Computed values

NaCeTiO₄ [P4/nmm]; r²SCAN+U shifted to the HSE06 gap; refractive index at 589 nm (across c) 2.15; refractive index at 589 nm (along c) 2.07
DyPt2In [P63/mmc]; r2SCAN meta-GGA; formation energy -1.10 eV per atom
MgAg2Au2Ga [Pmc21]; r2SCAN meta-GGA; absorption of a small sphere in water (400 to 700 nm) 17 μm²/μm³; absorption of a small sphere in water (700 to 1350 nm) 2.1 μm²/μm³
MnB (manganese monoboride) [I4₁/amd]; r2SCAN meta-GGA; bulk modulus 250 GPa
La₂Ag₂In [P4/mbm]; r2SCAN meta-GGA; formation energy -0.43 eV per atom
C₂H₉ClFeN₃O₃S [P1̄]; r²SCAN+rVV10; electron density of states mass 14 m_e; effective density of conduction states at 300 K 1.3e+21 per cm³; distance to the next conduction band 0.43 eV; hole mass 9.0 m_e; hole density of states mass 10 m_e; effective density of valence states at 300 K 7.9e+20 per cm³
Ba2NbSbO6 [Pmmn]; r2SCAN meta-GGA; electrons per atom (filled shells, Ba 5p) 5.9; band centre from the valence band top (filled shells, Ba 5p) -12.46 eV; electrons per atom (filled shells, Nb 4d) 2.6; band centre from the valence band top (filled shells, Nb 4d) -4.67 eV; electrons per atom (filled shells, Sb 5s) 1.5; band centre from the valence band top (filled shells, Sb 5s) -6.44 eV
Ag2RhF6 [P21/c]; r2SCAN meta-GGA; resistivity times mean free path along worst axis 117 ×10⁻¹⁶ Ω m²; spin polarisation of current -100 %
EuBi₂O₄Br [P4/mmm]; r2SCAN meta-GGA; electron effective mass 20.00 electron masses
K₃YSb₂O₆ [P3̄m1]; r²SCAN shifted to the HSE06 gap; refractive index at 589 nm (across c) 1.94; refractive index at 589 nm (along c) 1.84
YRu3B2 [P6/mmm]; r2SCAN meta-GGA; mean Bader basin volume (Y) 14.0 Å³; mean Bader basin volume (Ru) 16.1 Å³; mean Bader basin volume (B) 8.0 Å³
MnSO3·3H2O [P212121]; r²SCAN+U+rVV10; electron effective mass 1.90 electron masses